Simulation summary

- amorphous indium gallium zinc oxide with an atomic ratio of In:Ga:Zn = 3:1:2, In atom (bonded to 6 O; 2.61 Å from the defect) at an O vacancy holding one H (charge +1; as H on metal; the missing O was bonded to 3 In and 1 Zn; nearest metals Zn at 1.7 Å, In at 2.2 Å, In at 2.5 Å, In at 2.6 Å and In at 3.4 Å): DFT (r2SCAN) (remark: such values missed their lab check, which had only other elements; a learned potential made the glass; includes a lasting rearrangement of the glass) ¹¹⁵In quadrupolar coupling constant C_Q 178 MHz, electric field gradient asymmetry parameter 0.55
- amorphous In-Ga-Zn oxide (In:Ga:Zn = 2:1:2), In atom (bonded to 5 O; 3.20 Å from the defect) at an O vacancy holding two H (charge +2; as one H on metal and a hydroxyl; the missing O was bonded to 1 In, 1 Ga and 2 Zn; nearest metals Zn at 1.8 Å, Zn at 2.0 Å, Ga at 2.2 Å, In at 2.9 Å and Zn at 3.3 Å): HSE06 on r²SCAN geometries (remark: such values missed their lab check, which had only other elements; a learned potential made the glass) ¹¹⁵In quadrupolar coupling constant C_Q 184 MHz
- amorphous InGaZnO4 (a-InGaZnO4), In atom (bonded to 5 O; 3.19 Å from the defect) at an O vacancy (charge +2; the missing O was bonded to 2 In and 1 Ga; nearest metals In at 2.3 Å, In at 2.5 Å, Ga at 3.0 Å, In at 3.2 Å and Ga at 3.4 Å): DFT (r2SCAN) (remark: such values missed their lab check, which had only other elements; a learned potential made the glass) ¹¹⁵In quadrupolar coupling constant C_Q -225 MHz, electric field gradient asymmetry parameter 0.78
- amorphous indium gallium zinc oxide with an atomic ratio of In:Ga:Zn = 5:1:3, In atom (bonded to 6 O at 2.11 to 2.35 Å), defect-free, quenched sample 2: HSE06 on r²SCAN geometries (remark: such values missed their lab check, which had only other elements; a learned potential made the glass; the sign means little, as η is near 1) ¹¹⁵In quadrupolar coupling constant C_Q 134 MHz
- amorphous In-Ga oxide (In:Ga = 3:1), In atom (with a share of the trapped electrons; neighbours O at 2.20, 2.22, 2.32 and 2.45 Å; nearest metal In at 3.05 Å; 3.1 Å from the defect) at interstitial H (charge -1; as a hydroxyl; nearest metals In at 2.6 Å, Ga at 2.6 Å, In at 2.8 Å, In at 2.8 Å and In at 3.1 Å): HSE06 on r²SCAN geometries (remark: such values missed their lab check, which had only other elements; a learned potential made the glass; it may ionize in a larger cell; metals trap two of the electrons, and in HSE06 such forms are almost never as stable as charge +1; includes a lasting rearrangement of the glass; the sign means little, as η is near 1) ¹¹⁵In quadrupolar coupling constant C_Q 244 MHz, electric field gradient asymmetry parameter 0.95
- amorphous indium gallium zinc oxide with an atomic ratio of In:Ga:Zn = 1:3:2, In atom (bonded to 6 O; 3.51 Å from the defect) at an O vacancy (charge 0; the missing O was bonded to 1 In and 2 Ga; nearest metals Ga at 1.5 Å, Ga at 1.6 Å, In at 2.7 Å, Zn at 3.3 Å and In at 3.5 Å): LAK on r²SCAN geometries (remark: such values missed their lab check, which had only other elements; a learned potential made the glass) ¹¹⁵In quadrupolar coupling constant C_Q 92 MHz
- amorphous indium gallium zinc oxide with an atomic ratio of In:Ga:Zn = 10:1:1, In atom (bonded to 5 O; 3.47 Å from the defect) (the lower in coupling of 2 such) at interstitial H (charge -1; as a hydroxyl; nearest metals Zn at 2.5 Å, In at 2.6 Å, In at 2.6 Å, In at 3.0 Å and In at 3.3 Å): DFT (r2SCAN) (remark: such values missed their lab check, which had only other elements; a learned potential made the glass; it may ionize in a larger cell; metals trap two of the electrons, and in HSE06 such forms are almost never as stable as charge +1; the sign means little, as η is near 1) ¹¹⁵In quadrupolar coupling constant C_Q -241 MHz, electric field gradient asymmetry parameter 0.93
- amorphous indium gallium zinc oxide with an atomic ratio of In:Ga:Zn = 3:2:1, In atom (bonded to 6 O; 2.71 Å from the defect) at interstitial H (charge -1; as a hydroxyl; nearest metals Zn at 2.3 Å, Ga at 2.5 Å, In at 2.7 Å, In at 2.7 Å and In at 2.7 Å): DFT (r2SCAN) (remark: such values missed their lab check, which had only other elements; a learned potential made the glass; it may ionize in a larger cell; metals trap two of the electrons, and in HSE06 such forms are almost never as stable as charge +1; includes a lasting rearrangement of the glass) ¹¹⁵In quadrupolar coupling constant C_Q 121 MHz, electric field gradient asymmetry parameter 0.46
- amorphous In-Zn oxide (In:Zn = 2:1), In atom (bonded to 6 O at 2.14 to 2.39 Å), defect-free, quenched sample 2: HSE06 on r²SCAN geometries (remark: such values missed their lab check, which had only other elements; a learned potential made the glass) ¹¹⁵In quadrupolar coupling constant C_Q 229 MHz
- amorphous indium gallium zinc oxide with an atomic ratio of In:Ga:Zn = 4:1:1, In atom (bonded to 5 O; 3.76 Å from the defect) at interstitial H (charge -1; as a hydroxyl; nearest metals In at 2.3 Å, Zn at 2.4 Å, In at 2.5 Å, Zn at 2.5 Å and In at 2.7 Å): HSE06 on r²SCAN geometries (remark: such values missed their lab check, which had only other elements; a learned potential made the glass; it may ionize in a larger cell; metals trap two of the electrons, and in HSE06 such forms are almost never as stable as charge +1) ¹¹⁵In quadrupolar coupling constant C_Q 160 MHz
- amorphous In-Ga oxide (In:Ga = 1:1), In atom (with a share of the trapped electrons; neighbours O at 2.10, 2.10 and 2.20 Å; nearest metal Ga at 2.60 Å; 2.92 Å from the defect) at interstitial H (charge -1; as a hydroxyl; nearest metals Ga at 2.5 Å, In at 2.6 Å, In at 2.8 Å, In at 2.9 Å and In at 3.0 Å): HSE06 on r²SCAN geometries (remark: such values missed their lab check, which had only other elements; a learned potential made the glass; metals trap two of the electrons, and in HSE06 such forms are almost never as stable as charge +1; includes a lasting rearrangement of the glass) ¹¹⁵In quadrupolar coupling constant C_Q 334 MHz, electric field gradient asymmetry parameter 0.61
- amorphous indium gallium zinc oxide with an atomic ratio of In:Ga:Zn = 2:1:3, In atom (neighbours O at 2.13, 2.13, 2.20, 2.20 and 2.58 Å; H at 1.88 Å; nearest metal In at 3.16 Å; 1.88 Å from the defect) at an O vacancy holding two H (charge 0; as two H on metals; the missing O was bonded to 1 In and 2 Zn; nearest metals Zn at 2.2 Å, In at 2.2 Å, Zn at 2.4 Å, In at 2.9 Å and Zn at 3.2 Å): DFT (r2SCAN) (remark: such values missed their lab check, which had only other elements; a learned potential made the glass) ¹¹⁵In quadrupolar coupling constant C_Q 220 MHz, electric field gradient asymmetry parameter 0.55